First-principles data

| Compound | Symmetry | Case | Functional | Result |
|---|---|---|---|---|
| orthorhombic lanthanum chromite | - | - | r2SCAN+U | magnetic moment per atom 0.0 μ_B/atom |
| MgPtOsS$_{4}$ | Imma, No. 74 | temperature: 300 | Boltzmann equation in PET-MAD, on a structure that the potential relaxed and DFT didn't | relative weight of the Wigner coherence term in κ$_{lat}$ at room temperature (BTE with an ML interatomic potential) 1.34 %; relative contribution of four-phonon processes to the scattering of heat-carrying modes at room temperature, from the Boltzmann transport equation with a machine-learned potential 3.5 %; phonon mean free path at 50% cumulative lattice thermal conductivity at room temperature (BTE, machine-learning potential) 137.8 nm; MLIP lattice thermal conductivity in the a direction at room temperature from the phonon BTE 11.26 W/mK; bb component of the lattice thermal conductivity tensor at room temperature (BTE with MLIP force constants) 11.40 W/mK; lattice thermal conductivity κ$_{L}$ in the c direction at room temperature from the phonon BTE with a machine learning interatomic potential 11.82 W/mK |
| MgBeSiO4 | Cmcm | (010) surface | r2SCAN meta-GGA | ionization potential (IP) 8.6 eV |
| V$_{2}$MoSi(1 1 2) surface | P4$_{2}$/mmc, No. 131 | - | r2SCAN meta-GGA | surface energy σ 2.8 J/m^2 |
| MgZn$_{2}$BeO$_{4}$ | I$\bar{4}$2m, No. 121 | - | r2SCAN meta-GGA | high-frequency relative permittivity 3.50; minimum optical phonon frequency at q = 0 171 cm-1; maximum phonon frequency ω$_{max}$ at Γ (with NAC) 805 cm-1; mean polar phonon frequency 411 cm-1 |
| HoSc$_{2}$Mn$_{9}$ | R$\bar{3}$m, No. 166 | double counting: fixed, bands: r2scan, kelvin: 600 | r2SCAN+DMFT at 600 K with a fixed double counting | relative change in resistivity for a tenfold reduction in the assumed scattering rate 3 %; paramagnetic-state power factor at 600 K from dynamical mean-field theory 0.0 μW/(cm K²); κ$_{e}$(600 K) from paramagnetic DMFT 10.1 W/mK |
| HgNiO$_{2}$ | R$\bar{3}$m, No. 166 | double counting: following, kelvin: 600 | r2SCAN+DMFT at 600 K | proportion of states on the magnetic ions at the poorer edge of the DMFT band gap, defined as 0 if the gap is absent or set by a broad band 8 % |
| orthorhombic TaW2ReS8 | Pmmn | - | HSE06 hybrid DFT | computed minimum direct band gap 1.84 eV |
| Li$_{15}$Mg$_{9}$Pd$_{11}$AgSn$_{12}$ | P3m1, No. 156 | wavelength: 633, thickness: 10 | r2SCAN+rVV10 | red–green coordinate a* 57; CIELAB b* -17; chroma 60; solar-weighted absorptance of a planar surface 32 %; visible light transmission (VLT) at 10 nm film thickness 82 %; width of the photon-energy interval showing hyperbolic behaviour 0.00 eV |
| AgAuSe | Cmme, No. 67 | - | r2SCAN with spin-orbit coupling | signed inversion gap at the r2SCAN level (positive if normal, negative if inverted) 1.27 eV |
| MgTi4N4 | I4/m | - | r2SCAN meta-GGA | computed E$_{g}$ 0.0 eV |
| CuMgHg$_{2}$GaTe$_{5}$ | C222$_{1}$, No. 20 | - | r2SCAN+rVV10 | average volume per atom 31 Å³ per atom |
| Ca$_{6}$FeN$_{5}$ | Pbcm, No. 57 | - | r2SCAN meta-GGA | magnetic moment per atom 0.0 μ_B/atom |
| CsAlSeS(1 3 0) surface | P2$_{1}$/c, No. 14 | - | r2SCAN meta-GGA | surface energy σ 0.2 J/m^2 |
| Mg2TaN2 | R-3m | - | r2SCAN+rVV10 | magnetic moment per atom 0.0 μ_B/atom |
| Ga$_{3}$AsP$_{2}$ | P6$_{3}$mc, No. 186 | - | r2SCAN meta-GGA | theoretical density 4.55 g/cm^3; decomposition energy ΔE$_{d}$ (compound minus competing phases) 12 meV per atom; atomization energy per atom 3.52 eV atom⁻¹ |
| Sc7O8 | Fm-3m | - | r2SCAN meta-GGA | computed E$_{g}$ 0.0 eV |
| ThTe$_{2}$S(0 2 1) surface | Cmcm, No. 63 | - | r2SCAN+rVV10 | surface energy σ 0.2 J/m^2 |
| Mn3Ni2Cu | P-3m1 | (11-20) surface | r2SCAN meta-GGA | surface energy σ 1.8 J/m^2 |
| BaSr$_{2}$Y$_{2}$Cu$_{2}$PtO$_{10}$ | Cm, No. 8 | - | r2SCAN+U | modulus of rigidity (G) 52 GPa; elastic modulus 135 GPa |
| Sr$_{3}$Cr$_{2}$Si$_{3}$O$_{12}$ | Ia$\bar{3}$d, No. 230 | - | r2SCAN+U | magnetic moment per atom 0.0 μ_B/atom |
| Ca$_{4}$MgO$_{5}$ | C2/m, No. 12 | no spin | r2SCAN+U | E$_{f}$ -3.2 eV atom⁻¹ |
| Cu2Mg2Hg3CdGa2Te10 | C2 | - | r2SCAN+rVV10 | average volume per atom 31 Å³ per atom |
| Ba$_{4}$SrGe$_{2}$N$_{6}$ | Cc, No. 9 | gap: HSE06, wavelength: 193, period: 100, width: 30, height: 150 | r2SCAN with the gap of HSE06, with independent particles | index of refraction of the film at 193 nm 2.22; film k at 193 nm 1.25 |